DFT results

| crystal | symmetry | theory | result |
|---|---|---|---|
| BiMgS₂Br | C2/m | r2SCAN + SOC | valence spin splitting 0.00 meV; valence spin splitting coefficient α 0.00 eV Å; conduction spin splitting 0.00 meV; conduction spin splitting coefficient α 0.00 eV Å |
| Ba₂ThPuO₆ | C2/m | r2SCAN+U | nearest neighbours (Pu–O) 2.24 Å; nearest neighbours (Th–O) 2.31 Å; nearest neighbours (Ba–O) 2.69 Å |
| Na₆NiO₄ | Cc | r2SCAN+U | other spins edge below the valence band top 0.37 eV; other spins edge above the conduction band bottom 0.09 eV |
| NpO₂(IO₃) | Pna2₁ | r²SCAN | bulk over shear modulus 1.40; longitudinal sound speed 3.18 km/s; transverse sound speed 1.92 km/s; mean sound speed 2.12 km/s; Debye temperature 247 K; minimum lattice thermal conductivity 0.60 W/(m K) |
| Tl3Sm2TbS6 | C2/m | r2SCAN+rVV10 | formation energy -1.72 eV/atom |
| Ca₃Zr₂O₇ | Cmcm | r²SCAN | hole mass (along c) 2.1 m_e; hole mass (along b) 2.8 m_e; hole mass (along a) 5.5 m_e |
| MoPd4Cu | Pmmm | r²SCAN | electrons per atom (filled shells, Mo 4d) 5.1; band centre from the Fermi level (filled shells, Mo 4d) -2.89 eV; electrons per atom (filled shells, Pd 4d) 9.3; band centre from the Fermi level (filled shells, Pd 4d) -3.14 eV; electrons per atom (filled shells, Cu 3d) 9.8; band centre from the Fermi level (filled shells, Cu 3d) -2.24 eV |
| Ta₆VOs | I4/mmm | r²SCAN | interband ε2 (3 eV) 19; interband ε2 (5 eV) 14 |
| ScZr₁₂Al₃ | P4/mmm | r²SCAN | plasma frequency 2.73 eV; rms Fermi velocity 2.40 ×10⁵ m/s; resistivity times mean free path 17.6 ×10⁻¹⁶ Ω m²; lowest plasma frequency 2.31 eV; highest plasma frequency 2.92 eV; resistivity times mean free path along best axis 15.3 ×10⁻¹⁶ Ω m² |
| La₂Sb | I4/mmm | r2SCAN+rVV10 | log moment slope with log volume 2.30; hydrostatic bulk modulus 55.0 GPa |
| VF4 | P21/c | r2SCAN+U+rVV10 | mean electron effective mass 19.00 m_e |
| ZnNi₄O₅ | C2/m | r2SCAN+U | formation energy -1.30 eV/atom |
| RhGaAl₂ | Cmcm | r²SCAN | electrons per atom (filled shells, Al 3p) 2.1; band centre from the Fermi level (filled shells, Al 3p) -4.16 eV |
| Mn₃Sn(PO₄)₄ | Pm | r2SCAN+U | formation energy -2.31 eV/atom |
| C₁₆H₁₅N₃O₃S | P1̄ | r2SCAN+rVV10 | volume 9.3 Å³/atom |
| ScMnRh₂ | Fm3̄m | r²SCAN | site moments (Sc) -0.14 μB; site moments (Mn) 3.96 μB; site moments (Rh) 0.42 μB |
| Mg(BC₄N₄)₂·2H₂O | I4̄2d | r2SCAN+rVV10 | shear modulus 7.2 GPa; Young's modulus 19.6 GPa; Poisson ratio 0.36; density 1.41 g/cm³; hydrostatic bulk modulus 22.7 GPa; universal anisotropy index 0.79 |
| Sr₃Cu₂In₃ | C2/m | r²SCAN | unscreened plasma energy of free electrons 4.00 eV; least unscreened plasma energy over polarisations 2.62 eV; lowest plasmon 10.44 eV; plasmonic quality −ε1/ε2 at 633 nm 0.57; sunlight absorbed by an opaque piece 35 %; daylight through a 10 nm film 37 % |
| Ca2Ni5B4 | C2/m | r²SCAN | elastic constant (C46) -18.8 GPa |
| Zr3NiAs2 | Pnma | r²SCAN | volume 18.0 Å³/atom |
| Ce₂Rh₂Ga | C2/c | r²SCAN | calculated band gap 0.00 eV |
| SrPt₅Al₂ | Immm | r²SCAN | interband ε2 (3 eV) 14; interband ε2 (5 eV) 4.6 |
| AlCr₂S₄ | Fd3̄m | r²SCAN | wavelength (dip in reflectance) 410 nm; reflectance (dip in reflectance) 19 % |
| Hf₃NbSe₈ | R3̄m | HSE06 | calculated band gap 0.00 eV |
| NdP₅O₁₄ | P2₁/c | r²SCAN | electrons per atom (filled shells, Nd 5d) 1.1; band centre from the valence band top (filled shells, Nd 5d) -3.63 eV; electrons per atom (filled shells, P 3p) 1.1; band centre from the valence band top (filled shells, P 3p) -5.90 eV; electrons per atom (filled shells, O 2p) 4.9; band centre from the valence band top (filled shells, O 2p) -2.99 eV |
| NdFeSi | P4/nmm | r²SCAN | electrons per atom (filled shells, Nd 5d) 2.4; band centre from the Fermi level (filled shells, Nd 5d) -2.13 eV; electrons per atom (filled shells, Fe 3d) 6.8; band centre from the Fermi level (filled shells, Fe 3d) -2.56 eV; electrons per atom (filled shells, Si 3p) 3.1; band centre from the Fermi level (filled shells, Si 3p) -2.91 eV |
| Co₅Pt | P4/mmm | r²SCAN | volume 11.7 Å³/atom |
| ScCl₃·6H₂O | P2₁/c | HSE06 | calculated least direct gap 6.21 eV; calculated band gap with spin-orbit coupling 6.18 eV |
| HfTaW | Imma | r²SCAN | wavelength (dip in reflectance) 670 nm; reflectance (dip in reflectance) 52 % |
| LiSiH₆I | P1 | r2SCAN+rVV10 | calculated least direct gap 5.24 eV; calculated band gap with spin-orbit coupling 4.95 eV |
| RbCu₂HfCl₈ | P1̄ | r2SCAN+rVV10 | net magnetic moment 0.00 μB/atom |
| Y₅Pd₂Te₂ | Cmce | r2SCAN+rVV10 | plasma frequency 1.97 eV; rms Fermi velocity 2.12 ×10⁵ m/s; resistivity times mean free path 30.2 ×10⁻¹⁶ Ω m²; lowest plasma frequency 1.49 eV; highest plasma frequency 2.26 eV; resistivity times mean free path along best axis 24.3 ×10⁻¹⁶ Ω m² |